Computed values

a regular O atom near the interface of amorphous SiO2 on amorphous InGaZnO4 (model 2), 4.4 Å into the amorphous InGaZnO4 from interface 2, total charge +1, reaction: O-H → H on another O, sought towards the channel's middle; r2SCAN + harmonic transition-state theory (remark: one path at one site in one model; only H's modes are counted, with one too many at the saddle; no tunnelling; not checked against measurements); kf,H/kf,D at 125 °C 2.3; kf,H/kf,D at 400 °C 1.5
bare cubic TaN(100), recoil ejection of N from the surface, kick along the outward normal to the N atom, which has 5 N-Ta bonds to the surface and is outermost, 0.77 nm² cell at 0 K, one trajectory after a recoil of 7.99 eV; r2SCAN molecular dynamics; instantaneous Ek of N in the surface-normal direction at 5.21 fs 7.30 eV; instantaneous Ek of N in the surface-normal direction at 10.87 fs 5.52 eV; instantaneous Ek of N in the surface-normal direction at 16.46 fs 3.53 eV; instantaneous Ek of N in the surface-normal direction at 25.55 fs 1.62 eV; instantaneous Ek of N in the surface-normal direction at 38.98 fs 0.79 eV; instantaneous Ek of N in the surface-normal direction at 55.73 fs 0.54 eV